We ran r2SCAN ΔSCF on r2SCAN+rVV10 geometries on a C atom (bonded to H and 2 C; one of 5 alike) of intact adsorbed aniline on a-HfO2 (6.7 F/nm²) (coverage 0.84 per nm²) (remark: not checked against measurements; one small patch, and a learned potential made the glass; the surface is metastable, as it has a lower form) and found that its core-level C 1s binding-energy shift (relative to C bonded to H and 2 C in gaseous aniline, 1.39 and 1.39 Å from its heavy neighbours) is 0.66 eV, its initial-state part of the C 1s shift (relative to C bonded to H and 2 C in gaseous aniline, 1.39 and 1.39 Å from its heavy neighbours) is 1.72 eV and its final-state (screening) part of the C 1s shift (relative to C bonded to H and 2 C in gaseous aniline, 1.39 and 1.39 Å from its heavy neighbours) is -1.06 eV.
We ran PBEsol ΔSCF on r2SCAN+rVV10 geometries on a C atom (in C8H26N4Zr; bonded to 3 H and N; one of 8 alike) of reacted Zr(NMe2)4 (turned into C8H26N4Zr (with H2 from the slab, on O)) on α-cristobalite SiO2(101) slab with single (Q3) silanols at a coverage of 4.9 nm⁻² (coverage 0.61 per nm²) (remark: not checked against measurements; other products may be lower) and found that its core-level C 1s binding-energy shift (relative to C bonded to 3 H and N in gaseous Zr(NMe2)4) is 0.37 eV.
We ran PBEsol ΔSCF on r2SCAN geometries on a C-vacancy complex (C_Si–V_Si) in c-elemental silicon (charge -2, atom: C with 3 Si at 1.86 to 1.87 Å, part of the defect) (remark: such values missed their lab check; the ground state's spin is unsure; one k-point can split like atoms by about 0.3 eV) and found that its core-level C 1s binding-energy shift (relative to C on Si's site at charge 0) is -2.22 eV.
We ran r2SCAN ΔSCF on r2SCAN+rVV10 geometries on a C atom (bonded to 2 H and 2 C; one of 2 alike) of intact adsorbed BuSH on adsorbate-free Mo(110) (coverage 0.89 per nm²) (remark: not checked against measurements; at best metastable, as a reacted form is lower; the hole is probably overscreened in this small cell; a charge-transfer final state, so the main line may lie higher) and found that its core-level C 1s binding-energy shift (relative to C bonded to 2 H and 2 C in gaseous BuSH, 1.52 and 1.53 Å from its heavy neighbours, after adding the adsorbate-free surface's work function) is -0.88 eV and its final-state (screening) part of the C 1s shift (relative to C bonded to 2 H and 2 C in gaseous BuSH, 1.52 and 1.53 Å from its heavy neighbours, after adding the adsorbate-free surface's work function) is -1.72 eV.
When a C atom (bonded to 3 H and Hf, and to Ru of the surface) of intact adsorbed HfCp2Me2 on Ru(0001)-p(2×2)-O (θ = 1/4, hcp sites) (coverage 0.99 per nm²) is calculated with RPBE ΔSCF on r2SCAN+rVV10 geometries (remark: not checked against measurements; at best metastable, as a reacted form is lower), the core-level C 1s binding-energy shift (relative to C bonded to 3 H and Hf in gaseous HfCp2Me2, after adding the adsorbate-free surface's work function) is 0.65 eV.
We ran HSE06 ΔSCF on r2SCAN+rVV10 geometries on a C atom (in C2H5; bonded to 2 H and C, and to Al of the surface; one of 2 alike) of reacted AlEt3 (split into C2H5Al (on O) and 2 × C2H5 (on Al)) on bare α-Al2O3(0001) (coverage 0.73 per nm²) (remark: not checked against measurements; other products may be lower) and found that its core-level C 1s binding-energy shift (relative to C bonded to 2 H, C and Al in gaseous AlEt3) is -1.81 eV.
We ran PBEsol ΔSCF on r2SCAN+rVV10 geometries on a C atom (in C6H17N2OZr; bonded to 3 H and N; one of 2 alike) of the adsorbed product of the step O-Zr(NEtMe)3* + H2O → O-Zr(NEtMe)2(OH)* + HNEtMe (earlier: Zr(NEtMe)4 binds at O-H and loses NEtMe as HNEtMe) on amorphous InGaZnO4 with 6.9 OH per nm² (coverage 0.86 per nm²) (remark: not checked against measurements; one small patch, and a learned potential made the glass; the surface is metastable, as it has a lower form; the product may have lower forms) and found that its core-level C 1s binding-energy shift (relative to C bonded to 3 H and N in gaseous Zr(NEtMe)4) is -0.33 eV.
When a C atom (bonded to O and 2 C, and to Ru of the surface; one of 2 alike) of intact adsorbed hexafluoroacetylacetone (enol) on clean RuAl(110) surface (coverage 1.00 per nm²) is calculated with r2SCAN ΔSCF on r2SCAN+rVV10 geometries (remark: not checked against measurements), the core-level C 1s binding-energy shift (relative to C bonded to O and 2 C in gaseous Hhfac, 1.31, 1.36 and 1.52 Å from its heavy neighbours, after adding the adsorbate-free surface's work function) is -3.82 eV, the initial-state part of the C 1s shift (relative to C bonded to O and 2 C in gaseous Hhfac, 1.31, 1.36 and 1.52 Å from its heavy neighbours, after adding the adsorbate-free surface's work function) is -1.06 eV and the final-state (screening) part of the C 1s shift (relative to C bonded to O and 2 C in gaseous Hhfac, 1.31, 1.36 and 1.52 Å from its heavy neighbours, after adding the adsorbate-free surface's work function) is -2.76 eV.
When a C atom (in C2H6Al; bonded to 3 H and Al, and to Rh of the surface) of reacted AlHMe2 (split into C2H6Al (on Rh) and H (on Rh)) on adsorbate-free Rh(111) (coverage 1.01 per nm²) is calculated with RPBE ΔSCF on r2SCAN+rVV10 geometries (remark: not checked against measurements; other products may be lower), the core-level C 1s binding-energy shift (relative to C bonded to 3 H and Al in gaseous AlHMe2, after adding the adsorbate-free surface's work function) is -1.17 eV.
When a C atom (bonded to 1 C at 1.29 Å and 3 Si at 1.95 to 2.04 Å; bonded to the added C; 3.4 Å into the 4H-SiC from the interface at the C face (000-1) of 4H-SiC) at interstitial C (charge +2; 2.3 Å into the 4H-SiC from the interface at the C face (000-1) of 4H-SiC) in a stack of 4H-SiC/SiO2 heterostructure formed on the polar faces is calculated with r2SCAN ΔSCF on HSE06 geometries (remark: atoms' shifts narrowly missed their lab check; one small model of the interface; a final state kept from drawing electrons into an empty level), the core-level C 1s binding-energy shift (relative to the mean line inside the 4H-SiC without the defect) is 2.96 eV.